compound; symmetry; functional; remark; net magnetic moment [μB/atom]
hexagonal Zr3PbB5; No. 187; r²SCAN; -; 0.0
hexagonal HfIr3; No. 194; r²SCAN; -; 0.0
β-cristobalite-type GeO2; I-42d; HSE; -; 0.0
rhombohedral Ag3F4; No. 166; r2SCAN+rVV10; the magnetic order is undecided; 0.1
orthorhombic Y5As4Te; No. 71; r2SCAN+rVV10; -; 0.0
monoclinic Li25Zr12CN23; No. 8; r²SCAN; -; 0.0
Hg2ReO5; P21/c; r²SCAN; -; 0.0
triclinic VF5; No. 1; r2SCAN+rVV10; -; 0.0
triclinic Ca8HgGe15O40; No. 1; r2SCANh; -; 0.0
monoclinic GeSi3O8; No. 9; r²SCAN; -; 0.0
orthorhombic CsPrTeBr2; No. 62; r2SCAN+rVV10; 4f moments left out; 0.0
rhombohedral Pd6Te; No. 166; r²SCAN; -; 0.0
tetragonal Co3CuGa4; No. 123; r2SCAN+rVV10; -; 0.0
rhombohedral NaIrS2; No. 166; r2SCAN+rVV10; -; 0.0
tetragonal V18PtSi18As17; No. 99; r²SCAN; -; 0.0
cubic Li2ZnF4; No. 227; r²SCAN; -; 0.0